DFT results

revPBE gives the (11-20) surface of CuPt-ordered Ga2PAs [R3m] (5.9 Å film) a surface energy γ of 0.58 J/m^2.
r2SCAN+D3(BJ) predicts that a (110)-oriented surface of tetragonal TlCsClI [P4mm] (10.3 Å thick film) (remark: doubtful: it includes the strain energy of another functional's geometry) has a surface energy γ of 0.14 J/m^2.
PBEsol+D3 predicts that a (0001)-oriented surface of akimotoite (magnesium metasilicate) (13.7 Å thick film) (remark: doubtful: it includes the strain energy of another functional's geometry) has a surface energy γ of 1.71 J/m^2.
MACE-MPA-0 (machine-learned potential) gives a (100)-oriented surface of monoclinic Ni3Fe2 [C2/m] (3.6 Å thick film) a surface energy γ of 2.06 J/m^2.
r2SCAN meta-GGA predicts that a (100)-oriented surface of orthorhombic W2Nb [Fmmm] (4.8 Å thick film) (remark: doubtful: it includes the strain energy of another functional's geometry) has a surface energy γ of 3.62 J/m^2.
PBE+D3(BJ) predicts that a (010)-oriented surface of monoclinic AlGaS3 [Cm] (5.4 Å thick film) (remark: doubtful: it includes the strain energy of another functional's geometry) has a surface energy γ of 0.50 J/m^2.
RPBE gives the (11-20) surface of InPb [R-3m] (3.5 Å film) (remark: doubtful: it includes the strain energy of another functional's geometry) a surface energy γ of 0.32 J/m^2.
LDA (VWN) predicts that the (100) surface of GaSb [I-4m2] (8.2 Å film) (remark: doubtful: it includes the strain energy of another functional's geometry) has a surface energy γ of 0.57 J/m^2.
DFT (PBE) predicts that a (110)-oriented surface of cubic tantalum metal [Im-3m] (9.4 Å thick film) has a surface energy γ of 2.32 J/m^2. In the lab, Ta (bcc, Im-3m) shows a mean surface energy of 2.9 J/m² (value for 0 K).
DFT (PBEsol) gives a (100)-oriented surface of tetragonal Si3C2Ge [I-4m2] (4.9 Å thick film) a surface energy γ of 1.55 J/m^2.
DFT (PBE) gives a (110)-oriented surface of cubic Mo2WTa [Fm-3m] (4.5 Å thick film) (remark: doubtful: it includes the strain energy of another functional's geometry) a surface energy γ of 2.91 J/m^2.
DFT-LDA predicts that a (10-10)-oriented surface of hexagonal magnesium sulphide [P6_3mc] (3.4 Å thick film) has a surface energy γ of 0.54 J/m^2.